| compound | symmetry | case | method | remark | result |
|---|---|---|---|---|---|
| a-In-Ga-O (cation ratio In:Ga = 3:1) | - | O atom (bonded to 3 In; 3.73 Å from the defect) at interstitial H (charge -1; as H on metal; nearest metals In at 1.8 Å, In at 1.9 Å, Ga at 2.8 Å, In at 3.1 Å and In at 3.4 Å) | HSE06 on r²SCAN geometries | such values missed their lab check; a learned potential made the glass; usually not the lowest form at this charge | ¹⁷O quadrupole coupling constant (C_Q) 5.52 MHz |
| O-covered Mo(110) (0.50 ML, threefold sites, 2×1) | - | C atom (in C4H9S; bonded to 2 H and 2 C; one of 2 alike) of reacted BuSH (split into C4H9S (on Mo) and H (on Mo)), coverage 0.89 per nm² | r²SCAN ΔSCF on r²SCAN+rVV10 geometries | not checked against measurements; other products may be lower; the hole is probably overscreened in this small cell | core-level C 1s binding-energy shift (relative to C bonded to 2 H and 2 C in gaseous BuSH, the lower in binding energy of 2 such, after adding the adsorbate-free surface's work function) -0.90 eV; initial-state part of the C 1s shift (relative to C bonded to 2 H and 2 C in gaseous BuSH, the lower in binding energy of 2 such, after adding the adsorbate-free surface's work function) 0.58 eV; final-state (screening) part of the C 1s shift (relative to C bonded to 2 H and 2 C in gaseous BuSH, the lower in binding energy of 2 such, after adding the adsorbate-free surface's work function) -1.48 eV |
| wurtzite AlN | - | Ti_Al-Y_Al pair, charge -1, spin 1, about Cs symmetry, nucleus: Al with 4 N at 1.83 to 1.91 Å, 3.17 Å from the atom with the most spin, mean of 2 alike | PBEsol on HSE06 geometries | the isotropic part lacks core polarization | isotropic hyperfine parameter a for ²⁷Al 5.74 MHz; axial part b of the aluminum-27 hyperfine interaction (A∥ = A_iso + 2b) 0.53 MHz |
| ferroelectric orthorhombic HfO2 | - | La_Hf defect, charge 0, spin 1/2, about C1 symmetry, nucleus: Hf with 7 O at 2.04 to 2.25 Å, 3.13 Å from the atom with the most spin | PBEsol on HSE06 geometries | a lower, rearranged state exists; the electron may be partly the host's own | Voronoi atomic spin population ρ -0.004 electrons |
| the gas-phase protolysis WOCl4 + HBr → WOBrCl3 + HCl | - | - | r²SCAN-D4//ωB97X-D3(BJ) | the same calculation in ωB97M-V missed its lab check on transition metals' reaction enthalpies | heat of reaction ΔH at 298 K 1.6 kJ mol⁻¹ |
| gas-phase ion-pair formation e⁻ + MnCp(CO)(CNMe) → MnCp(CNMe)⁻ + CO⁺ + e⁻ | - | CNMe: methyl isocyanide | B2GP-PLYP-D3(BJ)//ωB97X-D3(BJ) | not checked against measurements; a ground state's spin is unsure; spin-contaminated; an electronic state is unsure | thermodynamic threshold energy at 0 K 15.02 eV |
| interstitial H near the interface of Si2N2O on Si(001) | - | 5.6 Å into the Si from interface 1, bonded to 2 Si at charge +1, bonded to 1 Si at charge -1 | r2SCAN | one site in one model; a metastable level in HSE06; the same calculation in HSE06 missed its lab check | trap energy E_T − E_V for the +1/0 transition, referenced to the Si valence band 0.63 eV |
| elementary step SiH3Cl* → SiH3* + Cl* on the Si termination of tetragonal MoSi2(112) at 16.9 nm⁻² F precoverage | - | 1.24 nm² cell | r²SCAN+rVV10//rev-vdW-DF2 | the same calculation in rev-vdW-DF2 missed its lab check on clean surfaces' barriers; the surface itself rearranges; the layer has a lower arrangement that the search missed; may include a further rebuilding of the surface | forward barrier E_a,fwd, referenced to the adsorbed reactant 2.80 eV |
| RuTi | Pm-3m | Ni migration by the vacancy mechanism, on Ti's site, paired with a vacancy of Ti | optB86b-vdW on r²SCAN geometries | not checked against measurements | E_b(solute–vacancy), with E_b > 0 for attraction -0.27 eV |
| Co(CO)4(ads) → Co(CO)3(ads) + CO(ads) on the Si-terminated (111) surface of CoSi2 at a CH3 precoverage of 5.4 nm⁻² | - | 1.12 nm² cell | harmonic transition-state theory on rev-vdW-DF2 | this method missed its lab check on clean surfaces' barriers; the surface itself rearranges; only an estimate, as no saddle converged; may be too fast, as any rise to the separated fragments isn't counted | log10 of the forward rate coefficient in s⁻¹ at 200 °C 9.6; log10 of the forward rate coefficient in s⁻¹ at 300 °C 10.2; log10 of the forward rate coefficient in s⁻¹ at 400 °C 10.6 |
| otherwise adsorbate-free InP(110) surface | - | reaction H2(g) + CH3* → H* + CH4(g) (exchange with a surface group; the molecule's H atom bonds to the surface group's C atom, and the rest of the molecule stays on the surface) at a surface In atom, a neighbouring P bears H, 1.47 nm² cell | transition-state theory on rev-vdW-DF2//r²SCAN+rVV10 | not checked against measurements | log₁₀ of the rate of crossing the barrier from the gas, per free site, in s⁻¹, at p = 1 Torr and T = 400 °C -5.5; log₁₀ of the rate of crossing the barrier from the gas, per free site, in s⁻¹, at p = 1 Torr and T = 550 °C -3.9; log₁₀ of the rate of crossing the barrier from the gas, per free site, in s⁻¹, at p = 1 Torr and T = 700 °C -2.8 |
| La2Si2O7 in the amorphous state | - | reaction Si-O + CH3OH → Si-OCH3 + H-O of one molecule with one Si-O bond, at one 1.63 Å bond picked for a low transition state and for a low product, with the attacked Si bonded to 4 O, and the leaving O to 1 Si and 2 La at angles of 100° and 130° to the bond | r²SCAN+rVV10 | barely checked against measurements; a learned potential made the glass; other bonds change too; probably about 0.2 eV too low, to judge by coupled cluster on molecules; the search is unsure in glasses with a metal; the highest of 2 saddles; includes the molecule's move from another atom, where it may react more easily | activation barrier ΔE‡ referenced to the molecule's most stable precursor state at the bond 0.25 eV |